Calculated properties

## Al2PAs [R3m]
GFN1-xTB (tight binding) results
arithmetic mean of the Voigt and Reuss shear moduli: 32.70 GPa
aggregate Young's modulus Y (VRH): 84.60 GPa
elastic modulus C11: 120.1 GPa
elastic modulus C12: 46.59 GPa
elastic modulus C13: 38.14 GPa
elastic modulus C33: 128.6 GPa

## TiSiO4 [F-43m]
PBE+U results
average electron effective mass: 3.60 m0

## GeSiS4 [I-4], +3.6% [110] uniaxial strain, lateral dimensions fixed
PBE results
mean nearest-neighbour (NN) spacing: 2.171 Å
shortest S–neighbor distance in the first coordination shell: 2.152 Å
distance from sulfur to the furthest atom in its first coordination sphere: 2.268 Å

## Ge2Mo3C3Sn2 [P3m1]
vdW-DF-C09 results
density of states within about 0.2 eV of the Fermi energy: 0.522 states/eV per atom

## Ga2AlAs3 [Cm], ordering with Cm symmetry, 44% of pairs unlike
PET-OMat-S (machine-learned potential) results
enthalpy of formation: -0.38 eV/atom

## PbCdS2 [Cm]
PBEsol results
enthalpy of formation: -0.53 eV/atom

## GaVS2Se2 [P-4m2], biaxially strained by -3% in the (001) plane
PBE+D3(BJ) results
volume per atom: 22.7 Å^3/atom

## Pt4SiPb3 [Pm]
PET-MAD-S 1.6 (machine-learned potential) results
remark: doubtful: it relaxed to a cell whose proportions differ from the given one's by over 8%
volume per atom: 20.8 Å^3/atom

## CdBe4S3Se2 [R3m]
r²SCAN+rVV10 results
average electron effective mass: 0.54 m0

## LiTaO3 [Pm-3m]
GW (G0W0@LDA) results
calculated Eg^dir: 4.834 eV
lab value: LiTaO3 (R3c): smallest direct gap 4.9 eV (298 K)

## Rb2TiCl4Br2 [Imm2]
PET-OMAD-S (machine-learned potential) results
volume per atom: 28.6 Å^3/atom

## HgZn3S4 [P-4m2], biaxially strained by +2.4% in the (001) plane
PBE+D3(BJ) results
calculated Eg^dir: 1.346 eV